| formula | space group | system | functional | width of the acceptor-related luminescence band at room temperature [eV] | HR factor of the defect |
|---|---|---|---|---|---|
| Cd₅Al₄S₁₁ | C2, #5 | P substitutional on S | the study of a defect (r2SCAN+rVV10, along one configuration coordinate) | 0.44 | 24.1 |